Computed values

Calculations on Au1 Ba1 Sn1 Zn2 [I4mm] with r2SCAN meta-GGA yield a bandwidth of hyperbolic dispersion of 0.00 eV and a mean imaginary part of the interband dielectric function from 800 to 2500 nm of 18. Calculations on Nb5 Ru6 Ta1 [Immm] with r2SCAN meta-GGA yield an elastic stiffness constant C11 of 358 GPa, an elastic stiffness constant C12 of 176 GPa, an elastic stiffness constant C13 of 206 GPa, an elastic stiffness constant C22 of 388 GPa, an elastic stiffness constant C23 of 201 GPa and an elastic stiffness constant C33 of 342 GPa.